Computed values

## monoclinic hafnium copper germanide Hf2CuGe(010) surface [P2_1/m], 7.5 Å film
PBEsol results
surface energy: 2.1 J/m2

## tetragonal ordered In0.2Ga0.8Sb(100) surface [I-4], 19.6 Å film
HSE06 results
surface energy: 0.7 J/m2

## rhombohedral potassium silver fluoride KAgF6(11-20) surface [R-3m], 11.5 Å film
LDA results
surface energy: 0.2 J/m2

## D019 Ti3Sn [P63/mmc], (10-10) surface, 10.1 Å film
HSEsol results
remark: doubtful: it includes the strain energy of another functional's geometry
surface energy: 1.9 J/m2

## ZrCuGeAs [P4/nmm], (100) surface, 5.5 Å film
r2SCAN results
surface energy: 1.7 J/m2

## tetragonal YTi2Rh2 intermetallic [I4/mmm], (100) slab, 8.4 Å film
PBEsol results
surface energy: 1.9 J/m2

## monoclinic Pd8CuIn2 intermetallic [C2/m], (100) slab, 13.3 Å film
SevenNet-l3i5 (machine-learned potential) results
surface energy: 1.2 J/m2

## trigonal ordered Cd0.25Zn0.75Se0.75Te0.25(11-20) surface [P3m1], 10.3 Å film
r2SCAN results
surface energy: 0.2 J/m2